With optB88-vdW//PBE0-D3(BJ), we obtain for the gas-phase reaction TaH3Cp2 → TaH2Cp2 + H (remark: not checked against measurements) an enthalpy change for the reaction at 298 K of 271.5 kJ mol⁻¹.

Calculations on the gas-phase reaction Al(N(CH3)2)Br2 → AlBr2 + N(CH3)2 with rev-vdW-DF2//PBE0-D3(BJ) (remark: not checked against measurements) yield an enthalpy change for the reaction at 298 K of 353.9 kJ mol⁻¹.

Calculations on gas-phase silyl group transfer between ZrCl$_{4}$ and SiHCl$_{3}$ producing Zr(SiCl$_{3}$)Cl$_{3}$ and HCl with r2SCAN-D4//ωB97X-D3(BJ) (remark: not checked against measurements) yield a molar reaction enthalpy Δ$_{r}$H at T = 298 K of 192.3 kJ mol⁻¹.

With ωB97M-V//PBE0-D3(BJ), we obtain for the gas-phase reaction Nb(OtBu)5 + H2O → Nb(OH)(OtBu)4 + tBuOH (remark: not checked against measurements) a ΔH(298 K) of reaction of 4.1 kJ mol⁻¹, a reaction free energy at 298 K and 1 bar of -8 kJ mol⁻¹, a reaction free energy at 500 K and 1 bar of -18 kJ mol⁻¹ and a reaction free energy at 700 K and 1 bar of -29 kJ mol⁻¹.

With CCSD(T)//PBE0-D3(BJ), we obtain for the gas-phase reaction SiH3(nPr) → SiH4 + propene (remark: not checked against measurements) a ΔH(298 K) of reaction of 108.0 kJ mol⁻¹.

With r2SCAN-D4//PBE0-D3(BJ), we obtain for the gas-phase reaction WBr4 + H2 → WHBr3 + HBr (remark: not checked against measurements) a ΔH(298 K) of reaction of 117.1 kJ mol⁻¹.

With ωB97M(2)//PBE0-D3(BJ), we obtain for the gas-phase reaction NbH5 + NH3 → NbH4(NH2) + H2 (remark: not checked against measurements) a ΔH(298 K) of reaction of -147.2 kJ mol⁻¹.

With optB88-vdW//PBE0-D3(BJ), we obtain for the gas-phase reaction cyclo[C(CCH)CHCHCHCHCH] → cyclo[C(CCH)CHCCCHCH] + H2 (remark: not checked against measurements) an enthalpy change for the reaction at 298 K of 367.3 kJ mol⁻¹.

Calculations on the gas-phase reaction HfCp2Cl2 + SiH(OSiH3)3 → Hf(Si(OSiH3)3)Cp2Cl + HCl (second reactant: a molecular model of a hydride; surface modeled: silica) with PW6B95-D3(BJ)//ωB97X-D3(BJ) (remark: not checked against measurements) yield a molar reaction enthalpy Δ$_{r}$H at T = 298 K of 145.8 kJ mol⁻¹.

With r2SCAN+rVV10//PBE0-D3(BJ), we obtain for the gas-phase reaction RuO3 → RuO2 + O (remark: not checked against measurements) an enthalpy change for the reaction at 298 K of 486.7 kJ mol⁻¹.

Calculations on the gas-phase protolysis MoO2I2 + HCOOH → MoO2(HCOO)I + HI with CCSD(T)//ωB97X-D3(BJ) (remark: the same calculation in ωB97M-V missed its lab check on transition metals' reaction enthalpies) yield a molar reaction enthalpy Δ$_{r}$H at T = 298 K of 25.9 kJ mol⁻¹.

With ωB97M-V//PBE0-D3(BJ), we obtain for the gas-phase reaction La(iPrCp)3 + H2O → La(iPrCp)2(OH) + iPrCpH (remark: not checked against measurements) a ΔH(298 K) of reaction of 53.5 kJ mol⁻¹, a reaction free energy at 298 K and 1 bar of 34 kJ mol⁻¹, a reaction free energy at 500 K and 1 bar of 20 kJ mol⁻¹ and a reaction free energy at 700 K and 1 bar of 6 kJ mol⁻¹.

Calculations on the gas-phase reaction SiBr3CH3 → SiBr2CH2 + HBr with CCSD(T)//PBE0-D3(BJ) yield an enthalpy change for the reaction at 298 K of 325.4 kJ mol⁻¹.

With CCSD(T)//PBE0-D3(BJ), we obtain for the gas-phase reaction CH2CHCCH → CHCHCCH + H (remark: not checked against measurements) an enthalpy change for the reaction at 298 K of 471.6 kJ mol⁻¹.

With PBE0-D3(BJ), we obtain for the gas-phase reaction vtms → Si(CH2)(CH3)(CHCH2) + CH4 (vtms: vinyltrimethylsilane, SiC5H12) (remark: not checked against measurements) an enthalpy change for the reaction at 298 K of 208.7 kJ mol⁻¹ and a ΔS$_{reaction}$ (T = 298 K, P = 1 bar) of 139 J/(mol K).

Calculations on the gas-phase reaction SiI3OCH(CH3)2 → CH3CHCH2 + SiI3OH with RPBE//PBE0-D3(BJ) (remark: not checked against measurements) yield an enthalpy change for the reaction at 298 K of 29.8 kJ mol⁻¹.

With PW6B95-D3(BJ)//ωB97X-D3(BJ), we obtain for the exchange reaction InCl$_{3}$(g) + BH$_{3}$(g) → InHCl$_{2}$(g) + BH$_{2}$Cl(g) (remark: not checked against measurements) a molar reaction enthalpy Δ$_{r}$H at T = 298 K of -12.9 kJ mol⁻¹.

With ωB97M-V//PBE0-D3(BJ), we obtain for the gas-phase reaction Al(CH3CH(CH2)CH3)2(CH3O) → Al(CH3CH(CH2)CH3)(CH3CHCH2)(CH3O) + CH3 (remark: not checked against measurements) an enthalpy change for the reaction at 298 K of 333.0 kJ mol⁻¹.

With RPBE//PBE0-D3(BJ), we obtain for the gas-phase reaction Zn(N(CH3)2)(C2H5) → Zn(C2H5) + N(CH3)2 (remark: not checked against measurements) an enthalpy change for the reaction at 298 K of 231.4 kJ mol⁻¹.

Calculations on the gas-phase reaction Ru(tBu-amd)2(CO)2 + H2 → RuH(tBu-amd)(CO)2 + HtBu-amd (tBu-amd: N,N'-di-tert-butylacetamidinato) with ωB97M(2)//PBE0-D3(BJ) (remark: not checked against measurements) yield a ΔH(298 K) of reaction of 75.9 kJ mol⁻¹.

Calculations on the gas-phase reaction Ru(MeCp)2 → Ru(MeCp) + MeCp with ωB97M(2)//PBE0-D3(BJ) (remark: not checked against measurements; far from the other functionals) yield an enthalpy change for the reaction at 298 K of 621.6 kJ mol⁻¹.

With CCSD(T)//PBE0-D3(BJ), we obtain for the gas-phase reaction CH3N(CH3)CH2CHNCH3 → HN(CH3)2 + CH2CHNCH2 (remark: not checked against measurements) an enthalpy change for the reaction at 298 K of 80.1 kJ mol⁻¹.

Calculations on the gas-phase protolysis Nb((CH3)3CN)(N(CH3)2)3 + HCl → Nb((CH3)3CN)(N(CH3)2)2Cl + HN(CH3)2 with r2SCAN-D4//ωB97X-D3(BJ) (remark: the same calculation in ωB97M-V missed its lab check on transition metals' reaction enthalpies) yield a molar reaction enthalpy Δ$_{r}$H at T = 298 K of -101.6 kJ mol⁻¹.

Calculations on the vapor-phase conversion of Rh(CH$_{2}$CHCH$_{2}$)(CO)$_{2}$ into RhH(CH$_{2}$CHCH$_{2}$)(SiHCl$_{2}$)(CO)$_{2}$ via SiH$_{2}$Cl$_{2}$ oxidative addition with PBE0-D3(BJ)//ωB97X-D3(BJ) (remark: the same calculation in ωB97M-V missed its lab check on transition metals' reaction enthalpies; a species has a lower, rearranged form) yield a molar reaction enthalpy Δ$_{r}$H at T = 298 K of -40.1 kJ mol⁻¹.

Calculations on the gas-phase reaction Si3H8 → SiH3SiHSiH3 + H with ωB97M-V//PBE0-D3(BJ) (remark: not checked against measurements) yield an enthalpy change for the reaction at 298 K of 363.5 kJ mol⁻¹.

With PBE0-D3(BJ)//ωB97X-D3(BJ), we obtain for the gas-phase ligand exchange RhCl(PF3)2 + AlH(CH3)2 → RhH(PF3)2 + Al(CH3)2Cl (remark: not checked against measurements) a molar reaction enthalpy Δ$_{r}$H at T = 298 K of -76.5 kJ mol⁻¹.

Calculations on the abstraction reaction IrF$_{6}$ + SiH$_{3}$ → IrF$_{5}$ + SiH$_{3}$F in the gas phase with CCSD(T)//ωB97X-D3(BJ) (remark: the same calculation in ωB97M-V missed its lab check on transition metals' reaction enthalpies; a ground state's spin is unsure; strong spin-orbit coupling is left out) yield a molar reaction enthalpy Δ$_{r}$H at T = 298 K of -313.6 kJ mol⁻¹.

Calculations on the gas-phase reaction Si(nPr)(OMe)3 + H2O → Si(OH)(OMe)3 + C3H8 with ωB97M(2)//PBE0-D3(BJ) yield a ΔH(298 K) of reaction of -111.8 kJ mol⁻¹.

With PBE0-D3(BJ), we obtain for the gas-phase reaction Al(N(CH3)2)2Cp → Al(N(CH3)2)Cp + N(CH3)2 (remark: not checked against measurements) an enthalpy change for the reaction at 298 K of 332.2 kJ mol⁻¹ and a ΔS$_{reaction}$ (T = 298 K, P = 1 bar) of 197 J/(mol K).

Calculations on the insertion WBr5(g) + SiH2(g) → W(SiH2Br)Br4(g) with ωB97M-V//ωB97X-D3(BJ) (remark: this method missed its lab check on transition metals' reaction enthalpies; strong spin-orbit coupling is left out; the bond is only partly broken in the product) yield a molar reaction enthalpy Δ$_{r}$H at T = 298 K of -262.2 kJ mol⁻¹, a Δ$_{r}$G(100 °C, 1 bar) of -199.4 kJ mol⁻¹, a Δ$_{r}$G(200 °C, 1 bar) of -182.3 kJ mol⁻¹, a Δ$_{r}$G(300 °C, 1 bar) of -165.2 kJ mol⁻¹ and a Δ$_{r}$G(400 °C, 1 bar) of -148.2 kJ mol⁻¹.

Calculations on the gas-phase reaction CH3NHCCH → CHCNH + CH3 with CCSD(T)//PBE0-D3(BJ) yield an enthalpy change for the reaction at 298 K of 279.8 kJ mol⁻¹.

With ωB97M(2)//PBE0-D3(BJ), we obtain for the gas-phase reaction Si(NEt2)4 + H2S → Si(NEt2)3(SH) + HNEt2 (remark: not checked against measurements) a ΔH(298 K) of reaction of -2.5 kJ mol⁻¹.